crystal; symmetry; system; functional; mean distance to the nearest neighbour [Å]; mean distance from the W site to its 3 nearest neighbours [Å]
ditungsten nitride (W2N); No. 164; on the lattice of Ta2N; DFT-PBEsol; 2.176; 2.176